Calculated properties

GaN in P63mc, H interstitial at the c-screw threading dislocation, Burgers vector [0001], line along [0001], lowest core structure found, one defect per 10.4 Å of line; r2SCAN meta-GGA; H nearest-neighbour distance at the dislocation core (q = +1) 1.01 Å; Löwdin charge on H at the dislocation core in charge state +1 0.27 e; distance of the lowest-energy site from the dislocation core centre, charge state +1 1.6 Å; excess Voronoi volume, in the undecorated dislocation core, of the lowest-energy site for defect charge +1 2.4 %
Mo in Im-3m, H interstitial at the 1/2⟨111⟩ 71° mixed dislocation, Burgers vector 1/2⟨111⟩, line along ⟨111⟩, glide plane (110), one defect per 8.1 Å of line; DFT (PBEsol); H nearest-neighbour distance at the dislocation core 1.93 Å; Löwdin charge on H at the dislocation core -0.15 e; core-centre distance of the minimum-energy site 2.1 Å; Voronoi excess volume of its most favourable core site before segregation 8.0 %
Nb in Im-3m, interstitial H at the 1/2⟨111⟩ edge dislocation, Burgers vector 1/2⟨111⟩, line along ⟨112⟩, glide plane (110), one defect per 8.0 Å of line; DFT (PBEsol); H nearest-neighbour distance at the dislocation core 1.96 Å; Löwdin charge on H at the dislocation core -0.14 e; core-centre distance of the minimum-energy site 3.7 Å; Voronoi excess volume of its most favourable core site before segregation 5.6 %
Ru in P63/mmc, interstitial H at the prismatic ⟨a⟩ edge dislocation, Burgers vector 1/3⟨11-20⟩, line along [0001], glide plane (1-100), one defect per 8.5 Å of line; DFT (PBEsol); nearest-neighbor distance of H in the bulk 1.92 Å; Löwdin charge of H in the bulk -0.12 e